Relaxed structures from a DFT study of the P vacancy at the perfect screw dislocation in InP (F-43m)

They can include metastable forms and reference structures, such as a clean host or a free molecule. Learned potentials proposed many of the starting structures, and made any amorphous part.

The defect in the dipole's cell (In288P287, charge +2, net moment 1 μB), relaxed in r2SCAN:
575
Lattice="22.1075 -20.4519 2.0873 21.4886 20.4519 -2.0897 0 0 16.707" pbc="T T T"
In 31.317 10.637 -1.033
P 14.383 9.754 -0.836
P 28.903 9.805 -0.812
In 14.385 7.19 -0.719
In 16.795 10.601 -0.652
P 26.493 6.425 -0.604
P 21.646 9.804 -0.573
In 24.054 10.676 -0.614
P 16.791 13.161 -0.632
In 26.46 14.106 -0.647
P 19.249 6.377 -0.542
In 21.653 7.249 -0.519
P 24.049 13.232 -0.546
In 19.202 14.022 -0.524
In 19.278 3.826 -0.373
P 19.178 16.578 -0.369
In 21.582 17.458 -0.337
In 17.1 0.409 -0.041
In 42.375 0.416 0.011
In 24.152 0.453 -0.031
P 21.493 20.004 -0.037
P 28.931 -0.419 0.054
In 6.025 0.495 0.104
P 26.757 -3.799 0.435
In 14.695 -3.074 0.413
P 5.919 3.033 0.414
In 37.439 3.776 0.444
In 29.179 -2.968 0.555
P 35.021 2.886 0.645
P 12.344 -4.05 0.736
In 8.328 3.844 0.679
In 12.281 -6.567 0.814
P 8.329 6.412 0.784
P 31.63 -7.214 0.86
In 32.551 7.239 0.918
P 10.747 9.776 1.014
P 32.548 9.793 1.024
In 10.745 7.208 1.13
P 9.835 -7.259 1.177
In 34.019 -6.332 1.181
P 33.977 -3.726 1.231
In 13.167 10.596 1.223
P 30.115 6.488 1.262
In 27.691 10.697 1.301
P 13.233 2.893 1.38
In 30.043 3.962 1.364
P 15.611 6.351 1.408
P 27.697 13.257 1.401
In 15.573 14.004 1.444
P 11.155 -0.614 1.524
In 18.022 7.208 1.528
In 25.277 7.278 1.494
P 18.012 9.767 1.453
P 25.28 9.833 1.46
In 20.423 10.631 1.516
P 4.942 -3.789 1.637
In 36.421 -3.019 1.603
In 7.341 -2.879 1.56
In 15.627 3.789 1.584
P 22.873 6.405 1.577
P 20.412 13.189 1.563
In 22.821 14.06 1.561
P 20.497 2.967 1.747
P 27.686 3.046 1.662
In 22.892 3.854 1.742
P 22.786 16.613 1.736
P 36.278 -0.467 1.964
In 13.465 0.384 2.007
In 27.68 0.522 2.047
P 18.194 -0.465 2.12
P 25.338 -0.419 2.098
In 20.579 0.424 2.076
In 38.719 0.398 2.074
In 2.386 0.45 2.077
P 7.238 -0.359 2.171
P 20.811 -17.489 2.395
In 23.216 -16.603 2.407
P 23.094 -3.839 2.402
In 18.273 -3.014 2.392
P 15.877 -3.893 2.528
In 25.49 -2.962 2.465
P 38.667 2.933 2.49
In 4.721 3.87 2.52
P 23.182 -14.049 2.561
In 18.34 -13.25 2.601
In 25.591 -13.183 2.643
In 20.736 -9.823 2.613
P 20.721 -7.266 2.561
In 23.126 -6.396 2.572
P 15.924 -14.121 2.704
P 18.326 -10.694 2.664
P 25.584 -10.621 2.673
P 27.995 -7.19 2.731
In 15.888 -6.446 2.665
P 30.452 -3.775 2.742
In 11.037 -3.019 2.696
In 27.992 -9.754 2.817
P 9.554 3.121 2.84
In 33.793 3.787 2.833
In 13.485 -9.852 2.881
P 13.484 -7.302 2.919
In 30.418 -6.364 2.913
P 33.777 6.346 2.95
In 9.485 0.585 3.09
In 31.332 10.683 3.15
P 35.274 -7.293 3.246
In 8.626 -6.333 3.309
P 11.982 6.346 3.269
P 31.345 3.09 3.376
In 11.989 3.773 3.394
In 28.879 7.342 3.365
P 14.375 9.769 3.363
P 28.903 9.882 3.382
P 8.663 -3.761 3.511
In 32.852 -3.074 3.45
In 14.39 7.203 3.467
In 16.792 10.608 3.527
P 16.782 13.17 3.548
In 26.463 14.084 3.528
P 19.243 6.361 3.636
P 26.492 6.446 3.588
P 21.646 9.793 3.603
In 24.055 10.664 3.563
P 24.049 13.22 3.628
P 37.675 -3.886 3.66
P 16.856 2.928 3.725
In 21.65 7.236 3.662
In 19.195 14.031 3.655
In 3.703 -2.958 3.774
In 40.081 -3.018 3.817
In 19.264 3.804 3.81
In 26.492 3.9 3.766
P 19.162 16.589 3.818
In 21.569 17.468 3.849
P 24.108 3.005 3.856
P 40.007 -0.467 4.098
P 28.842 -0.458 4.154
P 3.532 -0.424 4.159
P 21.792 -0.447 4.177
In 5.906 0.449 4.245
In 16.902 0.391 4.152
In 35.331 0.418 4.197
In 42.403 0.42 4.155
In 24.155 0.462 4.163
P 21.461 20.014 4.16
P 14.465 -0.481 4.256
In 31.015 0.777 4.312
P 24.427 -17.457 4.477
In 19.592 -16.643 4.506
P 19.487 -3.874 4.488
In 21.881 -2.994 4.47
In 19.512 -6.427 4.647
P 26.706 -3.817 4.603
In 14.634 -3.027 4.591
P 5.943 3.012 4.593
In 37.469 3.803 4.628
P 19.556 -14.089 4.672
P 26.8 -14.027 4.738
In 21.966 -13.214 4.656
P 21.949 -10.657 4.704
In 24.359 -9.794 4.748
P 17.11 -7.301 4.737
P 24.34 -7.235 4.682
In 29.112 -2.988 4.716
P 33.062 -0.679 4.681
In 14.715 -13.276 4.83
In 17.119 -9.855 4.767
In 26.746 -6.378 4.785
P 35.065 2.908 4.82
In 29.208 -13.181 4.926
P 14.711 -10.726 4.923
P 29.202 -10.623 4.922
P 12.194 -3.772 4.888
In 8.326 3.957 4.901
P 31.63 -7.266 5.039
In 12.231 -6.362 4.985
P 8.313 6.491 4.975
In 32.561 7.248 5.082
In 31.624 -9.829 5.152
P 10.748 9.784 5.197
P 32.553 9.801 5.195
In 10.752 7.219 5.307
P 9.833 -7.208 5.361
In 34.083 -6.593 5.364
P 34.154 -4.067 5.418
P 30.12 6.52 5.426
In 30.103 4.003 5.521
In 13.169 10.585 5.451
In 27.683 10.69 5.513
P 13.215 2.831 5.594
P 15.603 6.326 5.588
P 18.012 9.76 5.625
P 25.273 9.832 5.647
P 27.679 13.245 5.597
In 15.578 13.983 5.645
In 7.365 -2.928 5.712
In 18.013 7.198 5.702
In 25.276 7.28 5.688
In 20.423 10.631 5.688
P 20.419 13.19 5.733
In 22.83 14.064 5.733
P 4.953 -3.813 5.808
In 36.503 -3.084 5.781
P 27.746 3.016 5.837
In 15.612 3.758 5.773
P 22.875 6.402 5.761
P 20.502 2.966 5.928
In 22.897 3.85 5.935
P 22.804 16.621 5.903
In 9.46 0.548 6.042
P 18.211 -0.471 6.226
P 36.589 -0.537 6.166
In 20.598 0.422 6.237
In 27.665 0.463 6.23
P 7.12 -0.421 6.298
P 25.315 -0.427 6.299
In 2.372 0.45 6.293
In 38.926 0.407 6.255
In 13.357 0.348 6.441
P 20.811 -17.489 6.567
In 23.213 -16.608 6.578
P 23.088 -3.841 6.591
In 18.267 -3.016 6.553
P 23.182 -14.054 6.736
P 20.721 -7.262 6.747
P 15.872 -3.902 6.661
In 25.482 -2.968 6.654
P 38.7 2.929 6.664
In 4.717 3.869 6.672
In 18.35 -13.238 6.779
In 25.59 -13.185 6.822
P 18.33 -10.684 6.85
P 25.575 -10.628 6.849
In 20.739 -9.818 6.795
In 15.891 -6.454 6.824
In 23.125 -6.396 6.756
P 15.937 -14.101 6.894
P 27.972 -7.223 6.898
P 30.393 -3.839 6.869
P 33.059 -0.709 6.918
In 13.487 -9.848 7.015
In 27.987 -9.785 6.989
P 13.478 -7.297 7.015
P 9.543 2.984 6.97
In 33.837 3.83 6.986
In 30.388 -6.406 7.073
In 11.042 -3.127 7.13
P 33.787 6.378 7.124
In 31.32 10.644 7.333
In 32.833 -3.224 7.388
In 31.007 0.709 7.366
P 11.967 6.342 7.445
P 35.272 -7.307 7.525
In 8.605 -6.353 7.507
In 11.939 3.775 7.547
P 11.152 -0.613 7.614
P 31.392 3.177 7.57
In 14.387 7.174 7.649
In 28.905 7.268 7.585
P 14.389 9.735 7.554
P 28.904 9.821 7.575
P 8.613 -3.796 7.728
In 16.801 10.59 7.708
In 24.053 10.678 7.744
P 16.801 13.15 7.732
In 26.46 14.107 7.712
P 19.248 6.379 7.812
P 26.499 6.42 7.77
In 21.652 7.251 7.837
P 21.645 9.806 7.781
P 24.049 13.234 7.809
In 19.208 14.019 7.832
P 37.667 -3.909 7.894
In 3.721 -2.942 7.939
P 16.884 2.939 7.907
In 26.529 3.87 7.93
In 40.069 -3.031 8.02
P 24.131 2.996 8.041
In 19.277 3.827 7.984
P 19.185 16.574 7.995
In 21.587 17.459 8.021
In 35.204 0.368 8.127
P 3.621 -0.404 8.336
P 28.979 -0.401 8.349
In 17.102 0.411 8.321
P 21.494 20.004 8.329
P 14.772 -0.531 8.407
P 39.992 -0.485 8.364
P 21.797 -0.43 8.378
In 42.383 0.417 8.377
In 24.194 0.456 8.397
In 6.023 0.494 8.459
P 24.419 -17.453 8.656
In 19.61 -16.627 8.686
P 19.474 -3.86 8.665
In 21.873 -2.98 8.652
P 19.567 -14.079 8.848
In 21.975 -13.208 8.832
In 19.505 -6.416 8.826
P 26.738 -3.8 8.772
In 14.697 -3.072 8.77
P 5.919 3.034 8.769
In 37.437 3.756 8.787
P 26.803 -14.025 8.917
P 21.957 -10.652 8.882
In 17.113 -9.839 8.948
In 24.366 -9.785 8.928
P 17.098 -7.283 8.919
P 24.354 -7.226 8.859
In 29.149 -2.946 8.871
In 14.718 -13.234 9.007
In 26.76 -6.362 8.957
P 35.026 2.829 8.963
In 8.328 3.847 9.034
In 29.205 -13.158 9.137
P 14.694 -10.68 9.101
P 29.207 -10.602 9.111
P 12.347 -4.047 9.093
P 8.329 6.416 9.14
P 31.618 -7.234 9.215
In 12.284 -6.564 9.172
In 31.633 -9.806 9.335
In 32.552 7.218 9.273
P 10.745 9.783 9.374
P 32.549 9.775 9.38
P 9.837 -7.253 9.536
In 10.745 7.213 9.487
In 34.019 -6.407 9.558
P 33.985 -3.808 9.608
P 30.151 6.376 9.636
In 13.162 10.608 9.601
P 13.23 2.893 9.736
In 27.688 10.702 9.678
In 30.167 3.808 9.778
P 15.611 6.347 9.774
P 18.015 9.765 9.813
P 25.277 9.835 9.818
P 27.695 13.261 9.764
In 15.58 13.997 9.804
In 7.342 -2.877 9.915
P 11.152 -0.613 9.877
In 15.624 3.786 9.941
P 22.87 6.407 9.933
In 18.021 7.207 9.883
In 25.273 7.279 9.856
In 20.424 10.632 9.87
P 20.416 13.188 9.92
In 22.823 14.062 9.916
P 4.944 -3.787 9.993
In 36.422 -3.066 9.964
P 27.758 3.011 10.037
P 20.499 2.967 10.103
In 22.894 3.856 10.1
P 22.791 16.614 10.092
P 36.241 -0.507 10.327
In 13.46 0.385 10.362
In 20.587 0.424 10.445
In 38.714 0.377 10.438
In 2.387 0.453 10.435
P 18.2 -0.464 10.481
P 7.239 -0.357 10.524
P 25.496 -0.399 10.49
In 27.911 0.49 10.492
In 18.277 -3.014 10.749
P 20.812 -17.488 10.751
In 23.217 -16.601 10.763
P 23.11 -3.829 10.757
In 25.51 -2.949 10.823
P 38.656 2.915 10.843
P 23.182 -14.047 10.916
P 20.727 -7.262 10.916
In 23.133 -6.388 10.929
P 15.88 -3.895 10.885
In 4.724 3.877 10.875
In 18.339 -13.256 10.954
In 25.591 -13.181 10.999
P 18.327 -10.698 11.019
P 25.584 -10.619 11.028
In 20.737 -9.821 10.969
In 15.889 -6.449 11.021
P 15.924 -14.138 11.053
P 27.989 -7.186 11.077
P 30.385 -3.768 11.056
In 11.036 -3.019 11.051
In 33.752 3.734 11.15
In 13.484 -9.861 11.237
In 27.991 -9.749 11.169
P 9.555 3.126 11.194
P 13.485 -7.309 11.275
In 30.408 -6.349 11.256
P 33.775 6.298 11.295
In 9.486 0.589 11.443
In 31.327 10.668 11.502
P 35.271 -7.276 11.64
In 32.734 -2.825 11.619
P 11.983 6.352 11.625
In 8.625 -6.331 11.668
P 31.456 2.697 11.745
In 11.989 3.778 11.749
In 28.906 7.284 11.713
P 14.376 9.78 11.727
P 28.91 9.837 11.734
In 14.388 7.211 11.827
P 8.662 -3.76 11.867
P 26.498 6.433 11.936
In 16.795 10.61 11.884
In 24.051 10.667 11.917
P 16.785 13.171 11.91
In 26.459 14.093 11.884
P 37.672 -3.894 12.03
P 19.239 6.361 11.989
In 21.643 7.24 12.013
P 21.643 9.795 11.958
P 24.049 13.223 11.983
In 19.197 14.029 12.011
In 3.706 -2.954 12.128
P 16.851 2.924 12.078
In 26.503 3.885 12.096
In 40.079 -3.026 12.178
P 24.116 2.997 12.202
In 19.256 3.805 12.158
P 19.165 16.586 12.175
In 21.57 17.468 12.204
In 31.803 0.052 12.314
P 39.987 -0.476 12.469
P 3.537 -0.42 12.513
P 21.836 -0.443 12.53
In 16.891 0.387 12.502
In 42.389 0.417 12.516
In 24.217 0.453 12.513
P 21.464 20.014 12.511
P 14.456 -0.486 12.609
P 29.216 -0.387 12.625
In 5.91 0.455 12.599
In 35.391 0.469 12.562
P 24.429 -17.453 12.832
P 19.498 -3.874 12.843
In 21.895 -2.991 12.826
In 19.586 -16.65 12.861
In 14.63 -3.031 12.945
P 5.947 3.018 12.947
P 19.551 -14.095 13.027
In 21.963 -13.215 13.011
P 24.351 -7.227 13.036
In 19.515 -6.429 13.002
P 26.725 -3.805 12.957
In 37.462 3.781 12.986
P 26.806 -14.018 13.093
P 21.951 -10.657 13.059
In 17.113 -9.864 13.121
In 24.361 -9.787 13.103
P 17.111 -7.308 13.092
In 26.76 -6.365 13.139
In 29.116 -2.93 13.078
In 14.707 -13.301 13.177
P 12.191 -3.779 13.242
P 35.019 2.914 13.18
In 29.214 -13.164 13.28
P 14.707 -10.747 13.277
P 29.212 -10.603 13.274
In 12.227 -6.37 13.339
In 8.329 3.967 13.254
P 8.319 6.502 13.327
P 31.626 -7.217 13.385
In 32.542 7.209 13.419
In 31.632 -9.788 13.504
P 10.748 9.809 13.546
P 32.544 9.768 13.541
P 9.83 -7.221 13.714
In 34.038 -6.395 13.674
P 34.037 -3.823 13.668
P 30.138 6.363 13.74
In 10.755 7.239 13.658
In 30.149 3.797 13.76
In 13.152 10.661 13.779
In 27.683 10.686 13.846
P 13.214 2.83 13.946
P 15.605 6.324 13.94
P 27.678 13.241 13.943
In 25.269 7.278 14.024
P 18.014 9.761 13.981
P 25.271 9.83 13.994
In 20.423 10.631 14.043
In 15.566 14.012 13.99
In 36.451 -3.066 14.115
In 7.365 -2.924 14.066
In 15.611 3.757 14.126
P 22.868 6.403 14.107
In 18.013 7.199 14.057
P 20.42 13.19 14.089
In 22.829 14.065 14.087
P 4.953 -3.806 14.163
P 27.74 3.007 14.175
P 20.492 2.964 14.271
In 22.884 3.851 14.264
P 22.805 16.621 14.256
In 9.463 0.552 14.395
P 18.203 -0.477 14.568
P 36.49 -0.531 14.574
P 25.409 -0.421 14.639
In 20.586 0.418 14.562
In 38.866 0.388 14.614
In 2.373 0.452 14.644
In 27.782 0.475 14.56
P 7.123 -0.418 14.651
In 13.352 0.347 14.793
P 20.805 -17.491 14.923
In 23.21 -16.607 14.932
P 23.107 -3.836 14.948
In 18.263 -3.022 14.902
P 15.869 -3.91 15.013
In 25.507 -2.965 15.01
P 38.684 2.918 15.025
In 4.718 3.873 15.024
P 23.184 -14.051 15.089
In 18.34 -13.25 15.134
In 20.736 -9.822 15.149
P 20.725 -7.264 15.101
In 23.132 -6.393 15.11
P 15.922 -14.121 15.249
In 25.593 -13.177 15.175
P 18.325 -10.694 15.203
P 25.584 -10.619 15.202
In 15.885 -6.463 15.176
P 30.416 -3.783 15.228
In 27.997 -9.764 15.343
P 27.993 -7.199 15.255
P 32.999 -0.419 15.263
P 9.545 2.988 15.321
In 13.477 -9.867 15.365
P 13.473 -7.312 15.366
In 30.407 -6.352 15.434
In 33.775 3.824 15.388
In 11.039 -3.128 15.483
P 33.77 6.375 15.476
In 32.809 -2.935 15.711
P 35.24 -7.212 15.825
P 11.968 6.348 15.792
In 8.603 -6.356 15.857
P 31.319 3.17 15.948
In 11.942 3.78 15.898
In 28.907 7.247 15.86
P 11.15 -0.613 15.968
P 8.611 -3.799 16.08
P 37.641 -3.883 16.227
In 31.072 0.709 16.239
In 26.491 3.88 16.246
In 3.72 -2.94 16.293
P 16.884 2.937 16.258
In 40.054 -3.027 16.364
P 24.102 2.996 16.37
In 35.087 0.416 16.568
P 39.983 -0.482 16.706
P 3.622 -0.402 16.687
P 21.767 -0.439 16.7
P 14.771 -0.533 16.755
P 24.421 -17.451 17.008
In 19.599 -16.635 17.041
P 19.469 -3.865 17.015
In 21.867 -2.987 16.998
P 19.561 -14.085 17.202
In 21.971 -13.211 17.184
P 21.958 -10.655 17.234
P 24.359 -7.226 17.214
In 19.501 -6.421 17.177
P 26.807 -14.021 17.269
In 17.107 -9.845 17.3
In 24.367 -9.786 17.28
P 17.093 -7.288 17.27
In 26.768 -6.364 17.315
In 14.706 -13.243 17.365
In 29.209 -13.15 17.49
P 14.688 -10.687 17.453
P 29.213 -10.592 17.464
In 31.638 -9.789 17.688
